compound & symmetry & case & method & remark & solution energy (without zero-point energy) [eV] & solution energy (with zero-point energy) [eV] \\
\hline
AlSc & #221 & Ar interstitial defect, lowest-energy site, Ar coordinated by 2 Al and 4 Sc, host Al atoms pushed off their lattice sites, referenced to Ar gas & DFT-r2SCAN & not checked against measurements & 7.50 & 7.54 \\